Computed values

[DFT (r2SCAN)] NaLiTeO4 (P2/m) (remark: without LO-TO splitting): highest zone-center phonon = 750 cm-1
[DFT (r2SCAN)] Lu6WO12 (R-3) (remark: without LO-TO splitting): highest zone-center phonon = 806 cm-1
[DFT (r2SCAN)] KAlF4 (P4/mbm) (remark: without LO-TO splitting): highest zone-center phonon = 665 cm-1
[r2SCAN+rVV10] KTlO (C2/m, #12) (remark: without LO-TO splitting): highest zone-center phonon = 376 cm-1
[r2SCAN+rVV10] Pd2TeCl2 (Ibam) (remark: without LO-TO splitting): highest zone-center phonon = 316 cm-1
[DFT (r2SCAN)] LaN (lanthanum nitride) (Cmcm, #63) (remark: without LO-TO splitting): highest zone-center phonon = 419 cm-1
[DFT (r2SCAN)] MgS3 (Fdd2, #43) (remark: without LO-TO splitting): highest zone-center phonon = 455 cm-1
[DFT (r2SCAN)] K3NaCl4 (Pm-3m, #221) (remark: without LO-TO splitting): highest zone-center phonon = 179 cm-1
[DFT (r2SCAN)] LiBO2 (lithium metaborate) (P2_1/c, #14) (remark: without LO-TO splitting): highest zone-center phonon = 1492 cm-1
[DFT (r2SCAN)] MgSi2O5 (P2/c, #13) (remark: without LO-TO splitting): highest zone-center phonon = 1210 cm-1
[DFT (r2SCAN)] SbAsO4 (P2_1/m, #11) (remark: without LO-TO splitting): highest zone-center phonon = 896 cm-1
[DFT (r2SCAN)] Na2BeF4 (sodium fluoroberyllate) (P2_1/c, #14) (remark: without LO-TO splitting): highest zone-center phonon = 923 cm-1
[DFT (r2SCAN)] NaLiWO4 (Cc) (remark: without LO-TO splitting): highest zone-center phonon = 961 cm-1
[r2SCAN+rVV10] CsBOS (R3m) (remark: without LO-TO splitting): highest zone-center phonon = 1212 cm-1
[DFT (r2SCAN)] Ca(SCN)2 (P21/c) (remark: without LO-TO splitting): highest zone-center phonon = 2123 cm-1
[DFT (r2SCAN)] NaLiZnS2 (P3m1, #156) (remark: without LO-TO splitting): highest zone-center phonon = 441 cm-1